dissociation of adsorbed Ru(CO) into Ru* and CO* on Ru(10-11) was studied in rev-vdW-DF2, where its Ru-C distance in the transition state (breaking bond) equals 2.91 Å, its magnitude of the transition state's imaginary frequency (rigid slab) equals 76 cm-1, its net Bader charge on the adsorbate in the transition state equals -0.31 e and its zero-point correction to the forward barrier equals 0.01 eV.